crystal  symmetry  system  method  mean atomic volume [Å³ per atom]
Rh2CoBi  I4/mmm  spins parallel  DFT (PBEsol)  15